* Nb4W2Ga3C3 (C2/c): r²SCAN average net Bader charge per Nb atom 1.31 e, average net Bader charge per W atom 0.84 e, average net Bader charge per Ga atom -0.52 e, average net Bader charge per C atom -1.78 e
* tetragonal strontium rhodium gold antimonide (Sr<sub>2</sub>Rh<sub>4</sub>AuSb<sub>3</sub>) (P-4m2, tetragonal): r²SCAN cell volume per atom 21.7 Å^3/atom
* tetragonal barium palladium antimonide (Ba<sub>5</sub>Pd<sub>2</sub>Sb) (I4/mcm, tetragonal): r²SCAN barium 5p occupation number per atom 6.0, band center ε_5p − E<sub>F</sub> of occupied Ba states -14.44 eV, palladium 4d occupation number per atom 9.7, band center ε_4d − E<sub>F</sub> of occupied Pd states -2.77 eV, antimony 5s occupation number per atom 1.8, band center ε_5s − E<sub>F</sub> of occupied Sb states -8.99 eV
* orthorhombic intermetallic CuAuGa<sub>2</sub> (Imm2, orthorhombic): r²SCAN R at λ = 450 nm 70 %, R at λ = 550 nm 67 %, R at λ = 633 nm 65 %, R at λ = 650 nm 65 %